{"compound": "amorphous In-Ga oxide (In:Ga = 1:1)", "system": "In atom (bonded to 4 O; to 5 O without the defect; 3.63 Å from the defect) at interstitial H (charge +1; as a hydroxyl; nearest metals Ga at 2.4 Å, In at 2.7 Å, Ga at 3.0 Å, Ga at 3.0 Å and In at 3.1 Å)", "method": "r2SCAN", "remark": "such values missed their lab check, which had only other elements; a learned potential made the glass; the sign means little, as η is near 1", "¹¹⁵In quadrupolar coupling constant C_Q [MHz]": -275, "asymmetry parameter of the nuclear quadrupole interaction": 0.90}
{"compound": "reaction Ru(Cp)* → Ru(cyclo[CCHCHCHCH])* + H* on Ru(10-11)", "method": "harmonic transition-state theory on optB88-vdW//rev-vdW-DF2", "remark": "the same calculation in rev-vdW-DF2 missed its lab check on barriers", "log₁₀ of the forward rate constant k_f (s⁻¹) at 200 °C": 3.1, "log₁₀ of the forward rate constant k_f (s⁻¹) at 300 °C": 4.7, "log₁₀ of the forward rate constant k_f (s⁻¹) at 400 °C": 5.9, "log10 k_b (s⁻¹ per site, unit coverages) at 300 °C": 4.4}
{"compound": "single K interstitial in silicon-rich amorphous SiN:H with 13% H content", "system": "net charge +1, mean of the cells", "method": "r2SCAN", "remark": "not checked against measurements; the glass is a bond-switching model; a lower path may be missing", "migration energy barrier to a distance of 10 Å, referenced to the lowest site [eV]": 5.93}
{"compound": "hafnium zirconate", "space_group": "Cmmm, no. 65", "system": "La_Hf defect", "method": "r2SCAN", "distance between La and its nearest neighbor O in the 0 charge state [angstrom]": 2.27, "La dopant offset from the lattice site at q = 0 [angstrom]": 0.34, "distance between La and its nearest neighbor O in the -1 charge state [angstrom]": 2.29, "La dopant offset from the lattice site at q = -1 [angstrom]": 0.13}
{"compound": "homogeneous gas reaction in which Rh(CH2CHCH2)3 and AlH(CH3)2 swap ligands to yield RhH(CH2CHCH2)2 and Al(CH2CHCH2)(CH3)2", "method": "transition-state theory with Eckart tunneling on r²SCAN-D4//ωB97X-D3(BJ)", "remark": "not checked against measurements", "common logarithm of the high-pressure limiting rate coefficient in cm³ molecule⁻¹ s⁻¹ at 100 °C": -16.9, "common logarithm of the high-pressure limiting rate coefficient in cm³ molecule⁻¹ s⁻¹ at 200 °C": -16.6, "common logarithm of the high-pressure limiting rate coefficient in cm³ molecule⁻¹ s⁻¹ at 300 °C": -16.4, "common logarithm of the high-pressure limiting rate coefficient in cm³ molecule⁻¹ s⁻¹ at 400 °C": -16.3}
{"compound": "gaseous IrBr2⁺", "system": "quintet, cation of: iridium dibromide", "method": "ωB97X-D3(BJ)", "remark": "a ground state's spin is unsure", "central atom–ligand distance d(Ir–Br) [angstrom]": 2.288, "bond angle ∠(Br–Ir–Br) [deg]": 157}
{"compound": "gaseous 1,5-cyclooctadiene (cod)", "system": "C atom (bonded to H and 2 C; one of 4 alike), free gas-phase molecule", "method": "RPBE ΔSCF on r²SCAN+rVV10 geometries", "E_B(C 1s) (E_vac = 0, calibrated to one experimental line) [eV]": 289.87, "C 1s CLS relative to C coordinated to 4 H in an isolated CH4 molecule [eV]": -0.97}
{"compound": "reaction 3/2 Zn(C2H5)2(g) + 1/2 [IrCl3]2(g) → Ir(s) + 3/2 ZnCl2(g) + 3/2 C2H4(g) + 3/2 C2H6(g)", "method": "RPBE//rev-vdW-DF2", "remark": "this method missed its lab check, putting depositions too far uphill", "ZPE-uncorrected reaction energy (electronic energies only) [eV]": -4.19, "Gibbs reaction energy at 200 °C, all gases at 1 bar each [eV]": -5.77, "Gibbs reaction energy at 300 °C, all gases at 1 bar each [eV]": -6.07, "Gibbs reaction energy at 400 °C, all gases at 1 bar each [eV]": -6.38}
{"compound": "TiN(100) (clean surface)", "system": "reaction [C2H5O]* + HfCl4 → Cl* + [C2H5O]HfCl3 at a full inhibitor layer of ethanol (bound by EtOH → C2H5O* + ½ H2; 6.7 per nm²), lateral cell area: 1.78 nm²", "method": "rev-vdW-DF2//r²SCAN+rVV10", "remark": "not checked against measurements; from a constrained structure, not a true saddle; the constraint may raise the top", "E_TS relative to the separated reactants [eV]": 1.55, "transition-state energy relative to the adsorbed state [eV]": 1.86}
{"compound": "amorphous In-Ga-O with In:Ga = 1:2", "system": "O vacancy (charge +1; the missing O was bonded to 3 Ga; nearest metals Ga at 1.9 Å, Ga at 2.0 Å, Ga at 2.5 Å, In at 3.2 Å and Ga at 3.3 Å)", "method": "HSE06 on r²SCAN geometries", "remark": "not checked against measurements; a learned potential made the glass; it may ionize in a larger cell; this form is never the stable one in HSE06", "root-mean-square width of the entire electron spin resonance spectrum arising from indium, gallium and hydrogen hyperfine interactions [mT]": 114.9, "standard deviation σ of the entire In, Ga and H hyperfine pattern in ESR after removing the nucleus with the largest contribution [mT]": 19.3, "fractional spin participation ratio in a supercell of approximately 180 atoms": 0.025}
{"compound": "sublimation 1/2 Zn2(C7H14NS2)4(s) → ZnC14H28N2S4(g) (C7H14NS2 has SMILES CCCCCCNC(=S)[S-])", "system": "crystalline molecular solid, P-1 symmetry, primitive-cell Z = 1", "method": "PBE0-D4//rev-vdW-DF2", "remark": "the same calculation in rev-vdW-DF2 missed its lab check on differences between like compounds", "static energy of sublimation ΔE_sub, phonons and molecular vibrations excluded [kJ/mol]": 204.4, "sublimation enthalpy at 298 K, estimated as the static lattice energy magnitude minus 2RT [kJ/mol]": 199.5}
{"compound": "ruthenium monoaluminide", "space_group": "Pm-3m, no. 221", "system": "vacancy-mediated migration of gold, substitutional on the Ru site, paired with V_Ru", "method": "r2SCAN", "remark": "not checked against measurements; an upper bound; activation energies built on it missed their lab check", "migration energy for three-dimensional diffusion [eV]": 2.38, "highest saddle-point energy for solute jumps, relative to the most stable solute–vacancy pair [eV]": 1.95}
{"compound": "aluminium", "space_group": "Fm-3m, no. 225", "system": "Ti_Al–F_Al pair (with F off-center), supercell of 108 sites, pair distance 3.52 Å, ideal sites 3.99 Å apart, 2 shared host neighbours, F with 3 neighbouring Al", "method": "PBEsol on rescaled r²SCAN geometries", "remark": "the same calculation in r2SCAN missed its lab check on indium's pairs in Cu and Ag; takes r2SCAN's k-mesh correction, which is too large for this functional; may include binding to the vacancy beside F; the interaction reaches far, so further shells and periodic images may matter; may not be converged with the k-mesh", "binding energy of the complex (positive if association is favoured) [eV]": 0.125}
{"compound": "the gas-phase reaction SiF3Cl → SiF3 + Cl", "method": "a collision-limit estimate on PBE0-D3(BJ)", "remark": "not checked against measurements", "log10 of the upper limit to the high-pressure-limit rate constant (s⁻¹) at 200 °C": -35.6, "log10 of the upper limit to the high-pressure-limit rate constant (s⁻¹) at 300 °C": -26.4, "log10 of the upper limit to the high-pressure-limit rate constant (s⁻¹) at 400 °C": -20.0}
{"compound": "α-cristobalite SiO2(101) slab with a surface concentration of 4.9 F atoms per nm²", "system": "etch step (*O)3SiF + CF3(g) → (*O)2SiF• + *OCF3 (CF3• breaking the Si-O back bond, from the O side), lateral cell area of 1.63 nm²", "method": "RPBE//r²SCAN+rVV10", "remark": "r2SCAN+rVV10 missed its lab check on barriers; semilocal DFT tends to lower or remove radicals' barriers", "intrinsic barrier from the adsorbed state [eV]": 3.46, "transition state energy with respect to the separated reactants [eV]": 3.63, "overall barrier (largest rise from any state to a later one) [eV]": 3.63}
{"compound": "HCl-induced splitting of In(OH)2(H2O)-OIn(OH)2(H2O) (In2O3 model cluster) at its In–O bond under aqueous conditions", "system": "pathway via initial coordination of the entering group to the metal, an alternative to the lowest one located, 3 additional explicit waters, preassembled etchant at 1 mol/L", "method": "PBE0-D3(BJ)/SMD//B3LYP-D4", "remark": "this method missed its lab check; the metal has fewer neighbors than in many solids, so may react far more easily than its film; the metal may hold too few waters; ωB97M-V's barriers on metals are below measured ones; forms with a further bridge, which can be much lower, were left out", "largest free energy barrier at 25 °C measured from the reactants or any preceding minimum [kJ/mol]": 35.1}